Simulation summary

formula, theory, remark, per-path rate constant for interlayer hopping down the step at 25 °C [s⁻¹], per-path rate constant for interlayer hopping down the step at 100 °C [s⁻¹], per-path rate constant for interlayer hopping down the step at 250 °C [s⁻¹], per-path rate constant for interlayer hopping down the step at 400 °C [s⁻¹]
a single Au adatom at a B step (with a triangular microfacet) of Co(0001), transition-state theory on r2SCAN+rVV10 with RPBE's prefactor, this method missed its lab check on barriers, 2e+07, 1.7e+08, 2e+09, 7.6e+09